Within r²SCAN, the Va_Ni (q = 0) defect in Fe3Ni in Cmmm is found to have a total magnetic moment difference (cell with one vacancy minus perfect cell) of -0.15 μ_B.

The P_O defect in Zn2WO4 in C2/c was studied in the study of a defect (r²SCAN, along one configuration coordinate), where its full width at half-maximum (FWHM) of the defect-related PL band at 300 K equals 0.55 eV and its Huang-Rhys factor of the defect equals 55.6.

BaIrSi in P4/nmm was studied in r²SCAN+rVV10, where its interlayer sliding barrier equals 4.25 meV/Å^2 and its energy barrier for interlayer sliding at the more resistant gap if two exist equals 4.25 meV/Å^2.

Within r²SCAN, L21 Co2VSi is found to have a highest magnetic moment on any atom of 1.20 μ_B, a saturation magnetic polarisation Js of 0.78 T, a magnitude of the spin polarization at the Fermi level of 100 % and an energy change from FM to the most stable non-FM ordering of 100 meV per magnetic atom.

Within HSE, BaZnO2 in P3_121 is found to have a theoretical E_gap of 3.98 eV.

Within r²SCAN, Mo6RuGa in Pm-3 is found to have a magnetic moment of 0.13 μ_B/atom.

Within r²SCAN, Fe5SiB2 in I4/mcm is found to have a D_calc of 6.94 g cm⁻³, an energy relative to the most stable decomposition products of -3 meV atom⁻¹, an atomisation energy per atom of 5.31 eV atom⁻¹ and an electronic DOS g(EF) of 0.52 per eV per atom.

Within RPBE, the (011) facet of VAs in Cmcm (slab: large) is found to have an O adsorption energy (RPBE) of -1.43 eV.

Within r²SCAN's bands with HSE06's correction to the gap (without spin-orbit coupling), B3 MgSe (temperature: 300, carriers: electrons, doping: 19) is found to have a theoretical E_CBM − E_VBM of the bands used of 3.64 eV.

Within r²SCAN+rVV10, PbBi2TeSe3 in P21/m is found to have a bulk modulus of 37 GPa.

RbAg3Sb2 in C2/m was studied in r²SCAN, where its mean atomic volume equals 26.8 A^3/atom.

Within r²SCAN, the (151) facet of Ti2ZnAl3 in Cmmm is found to have a workfunction of 4.25 eV.